Simulation summary

crystal; space group; functional; remark; ΔE_mix vs. Pnnm Ga2GeO5 and Pnnm Al2GeO5 [meV/atom]
Al3GaGe2O10; Pnn2; OFR2; doubtful: it includes the strain energy of another functional's geometry; 1.149